DFT results

- a-Si3N4 with 4.3 NH2/nm² and 4.3 NH/nm², bis(ethylcyclopentadienyl)ruthenium adsorbed on a full inhibitor layer of butanoic acid (bound by nPrCOOH + NH2* → C4H7O2* + NH3; 4.3 per nm²), less one molecule per cell,, A = 1.16 nm², P = 10 Pa: transition-state theory on optB88-vdW//r2SCAN+rVV10 (remark: not checked against measurements; one patch of a glass that a learned potential made; the slab has a lower form; with estimated vibrations) log10 of the equilibrium fractional coverage by the intact molecule, ignoring reactions (250 °C) -5.5
- bare Cu(111), tricarbonyl(trimethylenemethane)ruthenium adsorbed on a full inhibitor layer of butylphosphonic acid (bound by BuPO3H2 → PC4H10O3* + ½ H2; 5.4 per nm²), 1.48 nm² cell, gas at 10 Pa: transition-state theory on r2SCAN+rVV10 (remark: not checked against measurements; with estimated vibrations) log10 of the equilibrium fractional coverage by the intact molecule, ignoring reactions (250 °C) -10.8
- OH-terminated amorphous HfO2 (6.7 OH nm⁻²), H2O adsorbed on a full inhibitor layer of trichloro(propyl)silane (bound by Si(nPr)Cl3 + H* → SiC3H7Cl2* + HCl; 2.5 per nm²), A = 1.19 nm², P = 10 Pa: transition-state theory on HSE06-D3(BJ)//r2SCAN+rVV10 (remark: r2SCAN+rVV10 missed its lab check on layers' densities and losses; one patch of a glass that a learned potential made) log10 of the equilibrium fractional coverage by the intact molecule, ignoring reactions (250 °C) -5.6
- amorphous Al2O3 with 7.2 OH per nm², tricarbonyl(trimethylenemethane)ruthenium adsorbed on a full inhibitor layer of (dimethylamino)trimethylsilane (bound by SiMe3(NMe2) + H* → SiC3H9* + C2H7N; 2.7 per nm²), 1.11 nm² cell, gas at 10 Pa: transition-state theory on rev-vdW-DF2//r2SCAN+rVV10 (remark: not checked against measurements; one patch of a glass that a learned potential made; the slab has a lower form; with estimated vibrations) log10 of the equilibrium fractional coverage by the intact molecule, ignoring reactions (250 °C) -9.0
- clean (0001) surface of ruthenium, bis(ethylcyclopentadienyl)ruthenium adsorbed on a full inhibitor layer of 1,3-dimethylimidazol-2-ylidene (bound by IMe → C5H7N2* + ½ H2; 3.8 per nm²), A = 1.57 nm², P = 10 Pa: transition-state theory on rev-vdW-DF2//r2SCAN+rVV10 (remark: not checked against measurements; with estimated vibrations) log10 of the equilibrium fractional coverage by the intact molecule, ignoring reactions (250 °C) -9.5
- OH-terminated amorphous SiO2 (4.1 OH nm⁻²), bis(ethylbenzene)molybdenum adsorbed on a full inhibitor layer of trimethoxy(propyl)silane (bound by Si(nPr)(OMe)3 + H* → SiC5H13O2* + CH4O; 2.8 per nm²), less one molecule per cell,, A = 1.45 nm², P = 10 Pa: transition-state theory on HSE06-D3(BJ)//r2SCAN+rVV10 (remark: not checked against measurements; one patch of a glass that a learned potential made; the slab has a lower form; with estimated vibrations) log10 of the equilibrium fractional coverage by the intact molecule, ignoring reactions (250 °C) -6.5
- clean (110) surface of tungsten, tetrakis(dimethylamido)zirconium adsorbed on a full inhibitor layer of acetic acid (bound by AcOH → C2H3O2* + ½ H2; 7.4 per nm²), A = 1.48 nm², P = 10 Pa: transition-state theory on rev-vdW-DF2//r2SCAN+rVV10 (remark: not checked against measurements; with estimated vibrations) log10 of the equilibrium fractional coverage by the intact molecule, ignoring reactions (250 °C) -11.0
- bare (100) face of TiN, (cyclopentadienyl)indium adsorbed, A = 1.16 nm², P = 10 Pa: transition-state theory on optB88-vdW//r2SCAN+rVV10 (remark: not checked against measurements; its electronic state is in doubt) log10 of the equilibrium fractional coverage by the intact molecule, ignoring reactions (250 °C) -5.2
- hydroxylated monoclinic ZrO2(-111), with 4.5 bridging OH per nm², bis(ethylcyclopentadienyl)ruthenium adsorbed on a full inhibitor layer of acetic acid (bound by AcOH + OH* → C2H3O2* + H2O; 4.5 per nm²), less one molecule per cell,, 1.33 nm² cell, gas at 10 Pa: transition-state theory on ωB97M-V//r2SCAN+rVV10 (remark: not checked against measurements; with estimated vibrations) log10 of the equilibrium fractional coverage by the intact molecule, ignoring reactions (250 °C) -2.4